Computed values

crystal; space group; functional; direct absorption onset at α = 1 μm⁻¹ [eV]; calculated absorption onset energy minus bandgap [eV]; direct absorption onset at α = 10 μm⁻¹ [eV]; α_direct at λ = 589 nm [per μm]; ideal PCE at 0.5 μm absorber thickness (direct transitions only) [%]
Cs2Pb2Ti2O7; P-3m1; r²SCAN shifted to the HSE06 gap; 4.70; 0.28; 4.76; 0.00; 0.0
K2SrP4O12; I-4, No. 82; r²SCAN shifted to the HSE06 gap; 8.48; 0.83; 9.37; 0.00; 0.0
Ce2(SeO3)3; Pnma, No. 62; r²SCAN+U shifted to the HSE06 gap; 3.95; 0.09; 6.42; 0.00; 0.0
Sr2MgSi2O7; P21/c, No. 14; r²SCAN shifted to the HSE06 gap; 6.73; 0.40; 7.73; 0.00; 0.0